We ran DFT (r2SCAN) on Ca and Si co-doped wurtzite AlN (16.7% and 16.7% of cation sites, respectively) ((0001) thin film under -2% biaxial strain, one quasirandom Al₃₂Ca₈Si₈N₄₈ supercell, monodomain state) (remark: not checked against measurements) and found that its elastic stiffness constant C11 is 337 GPa, its elastic stiffness constant C12 is 146 GPa, its elastic stiffness constant C13 is 99 GPa, its elastic stiffness constant C33 is 314 GPa and its elastic stiffness constant C44 is 85 GPa.